First-principles data

- CsInF2Cl2 (P4/mmm): PBEsol refractive index at 193 nm 1.827, absorption index k at 193 nm 0.319, zero-frequency electronic refractive index (directional average) 1.663, signed birefringence (n_ε − n_ω) 0.115
- KP3 (I4/mcm): HSE06 calculated electronic band gap 1.75 eV
- MnCo4 (I4/m): HISS (remark: doubtful: it relaxed to a cell whose proportions differ from the given one's by over 8%) average volume per atom 12.6 Å3/atom
- Au2Ge2BiSb (Pm): rev-vdW-DF2 calculated electronic band gap 0.00 eV